The (110) surface of YNiF5 (C2/c) (10.1 Å film) was studied in r2SCAN+rVV10 (remark: not the ground state), where its EA equals 5.17 eV.

the (110) Cd2 Rb2 S1 Se2 surface (C2/m) (d$_{slab}$ = 8.1 Å) was studied in GGA-PBEsol, where its EA equals 2.45 eV.

Within GGA-PBEsol, the (100) surface of In4GaAs5 (I-4) (19.0 Å film) is found to have an EA of 4.03 eV.

the (11$\bar{2}$0) B1 Ga1 N1 P1 surface (P3m1) (d$_{slab}$ = 6.4 Å) was studied in r2SCAN+D4, where its EA equals 3.67 eV.

A Sb-for-Bi substitution (Sb$_{Bi}$) (site 1 of 2) in a sheet of Bi4 Ge1 Sn1 Te8 (25% Sb-doped) was studied in r2SCAN+SOC, where its EA equals 4.80 eV.

Within HSE, a S-for-Se substitution (S$_{Se}$) (3-fold site) in a sheet of Bi2 Se2 Te1 (7.14% S-doped) (remark: doubtful) is found to have an EA of 4.43 eV.

the (001) Au1 Cd1 Rb1 S2 surface (Pcca) (d$_{slab}$ = 13.9 Å) was studied in vdW-DF3-opt1, where its EA equals 3.37 eV.

The (100) surface of RbKBi2O4 (C2) (9.8 Å film) was studied in HISS+SOC, where its EA equals 2.62 eV.

the (100) Cs3 O4 Ta1 surface (I$\bar{4}$2m) (d$_{slab}$ = 12.2 Å) was studied in r²SCAN, where its EA equals 1.10 eV.

the (11$\bar{2}$0) Ir1 Na1 S2 surface (P$\bar{3}$m1) (d$_{slab}$ = 9.1 Å) was studied in HISS, where its EA equals 3.73 eV.

A neutral missing S atom (v$_{S}$) (next to 2 Mo and 1 W) in a sheet of Mo1 S2 Te2 W1 (calculated in a cell of 36 atoms) was studied in HSE12s (remark: doubtful), where its EA equals 3.48 eV.

A (100) film of Fr2 I4 Sn1 (roughly 9 angstroms thick, using the ordered phase's crystallographic axes, outermost iodine atoms replaced by chlorine) was studied in HSE, where its EA equals 2.90 eV.

the (11$\bar{2}$0) rubidium calcium chloride surface (R3c) (d$_{slab}$ = 3.8 Å) was studied in GGA-PBEsol, where its EA equals 2.12 eV.

Within HLE16, the (110) Ga2 Sn1 Te1 surface (I$\bar{4}$2d) (d$_{slab}$ = 13.1 Å) is found to have an EA of 4.67 eV.

The (311) surface of CaF2 (Fm-3m) (11.5 Å film) was studied in HSE, where its EA equals 1.22 eV.

A sheet of In1 Sb6 Sc1 Se8 Te4 was studied in revTPSS (remark: doubtful), where its EA equals 5.09 eV.

Within GGA-PBEsol, the (010) Al1 In1 Te3 surface (Cc) (d$_{slab}$ = 19.3 Å) is found to have an EA of 4.21 eV.

Within LDA, the (110) Cl6 K1 V1 surface (F$\bar{4}$3m) (d$_{slab}$ = 6.8 Å) is found to have an EA of 6.34 eV.

Within HSE, the (010) surface of Cd2HgSe2Te (Cm) (6.6 Å film) is found to have an EA of 3.92 eV.

Within r²SCAN, a sheet of Ga4 In2 Se1 Te5 (remark: doubtful) is found to have an EA of 3.54 eV.

the (010) Mg1 Pb3 S3 Se1 surface (Cm) (d$_{slab}$ = 8.2 Å) was studied in TASK, where its EA equals 2.27 eV.

the (100) Au1 I6 Tl1 surface (C2/m) (d$_{slab}$ = 14.7 Å) was studied in r²SCAN, where its EA equals 5.02 eV.

A sheet of Bi2 S3 Sb2 Se3 (Pmc2$_1$) (1 layer thick) was studied in r2SCAN+D3(BJ)+SOC (remark: doubtful: this method may have relaxed the cell to another structure than the given one), where its EA equals 4.60 eV.

The (110) surface of LiPdH (P4/mmm) (3.9 Å film) was studied in HSE, where its EA equals 4.38 eV.